DFT results

Q: What does PBEsol give for LaNiAl<sub>2</sub> (Cmmm)?
A: The bulk modulus B<sub>0</sub> is 86 GPa.

Q: What does r2SCAN+rVV10 give for ScZr<sub>2</sub>Ti<sub>3</sub>CuTe<sub>2</sub> (Amm2)?
A: The bulk modulus B<sub>0</sub> is 117 GPa.

Q: What does r2SCAN give for trigonal ZnCuYAs2 (P3m1)?
A: The bulk modulus B<sub>0</sub> is 87 GPa.

Task: estimate the r2SCAN result for BaHfInP<sub>3</sub> (Cmcm).
Answer: bulk modulus B<sub>0</sub> 55 GPa

Task: estimate the r2SCAN+rVV10 result for BiTiSe2 (R-3m).
Answer: bulk modulus B<sub>0</sub> 65 GPa

Task: estimate the r2SCAN result for Lu<sub>3</sub>O<sub>4</sub>F (C2/c).
Answer: bulk modulus B<sub>0</sub> 114 GPa

Q: What does r2SCAN+rVV10 give for LaRhC<sub>2</sub> (P4<sub>1</sub>)?
A: The bulk modulus B<sub>0</sub> is 155 GPa.

Q: What does r2SCAN+rVV10 give for Ge<sub>3</sub>TeSe<sub>2</sub> (C2/m)?
A: The bulk modulus B<sub>0</sub> is 29 GPa.

Q: What does r2SCAN give for KGaAl<sub>6</sub> (R-3m)?
A: The bulk modulus B<sub>0</sub> is 46 GPa.

Task: estimate the r2SCAN result for Sc9Al3O2 (P-3m1).
Answer: bulk modulus B<sub>0</sub> 91 GPa

Q: What does r2SCAN give for CaAl4Ti5N10 (P3m1)?
A: The bulk modulus B<sub>0</sub> is 233 GPa.

Q: What does r2SCAN give for Mg<sub>4</sub>PdAu<sub>3</sub> (Im-3m)?
A: The bulk modulus B<sub>0</sub> is 96 GPa.

Q: What does r2SCAN+rVV10 give for Bi17As2 (C2/m)?
A: The bulk modulus B<sub>0</sub> is 34 GPa.

Q: What does r2SCAN give for Rb<sub>2</sub>Si<sub>4</sub>O<sub>9</sub> (P-1)?
A: The bulk modulus B<sub>0</sub> is 16 GPa.

Q: What does r2SCAN+rVV10 give for YBiO<sub>3</sub> (P4/nmm)?
A: The bulk modulus B<sub>0</sub> is 67 GPa.

Q: What does r2SCAN+D4 give for WTe<sub>2</sub>O<sub>7</sub> (Pmn2<sub>1</sub>)?
A: The bulk modulus B<sub>0</sub> is 29 GPa.